Simulation summary

Calculations on trigonal Na₂BaO₂ (P3̄m1) with r²SCAN+rVV10 yield a total magnetic moment per atom of 0.0 μB per atom.
Calculations on rhombohedral Cs₃ScGe₃Cl₁₂ (R3m) with r²SCAN+rVV10 yield a total magnetic moment per atom of 0.0 μB per atom.